Formula, Case, Functional, Remark, Result
gaseous Nb(vinyl)Cl4, name: tetrachloro(vinyl)niobium, binary-encounter-Bethe (BEB) theory on Hartree-Fock orbitals with an ωB97M-V threshold, not checked against measurements; Hartree-Fock's electronic state may differ from DFT's, peak total electron-impact ionization cross section 20.1 Å²; electron energy at the peak of the ionization cross section 73 eV
Ga in place of one W atom 4.4 Å below the W(110) surface, -, RPBE on rescaled rev-vdW-DF2 geometries, the same calculation in rev-vdW-DF2 missed its lab check on pure metals, "substitution energy (Ga taken from gaseous GaH3 minus 3/2 H2, W returned to solid W) -0.38 eV"